When a (111) thin film of Rh (metallic rhodium) (about 11 Å thick, with Au for the outermost Rh) is calculated with DFT-PBEsol, the average nearest-neighbor distance is 2.650 Å, the thickness d from the bottommost to the topmost atom is 9.140 Å and the nearest-neighbor distance between a substituted site and the rest of the film is 2.885 Å.